At the r2SCAN on r2SCAN+rVV10 geometries level, a surface Ir atom (bonded to 9 Ir, and to C of the adsorbate; 0.1 Å above the adsorbate-free surface's top heavy atom; one of 2 alike) beside the adsorbed product of the step Ru(EtCp)2 → C14H17Ru* + H* (Ru(EtCp)2 dissociates at a C-H bond of an ethyl's CH3) on bare Ir(111) (coverage 0.98 per nm²) (remark: the product may have lower forms) shows a ground-state Bader charge of Ir of 0.07 e, an Ir Bader charge (core-hole state, incl. hole charge) of -0.11 e and a spread of the Ir 4f7/2 initial-state shifts across like atoms (highest minus lowest) of 0.13 eV.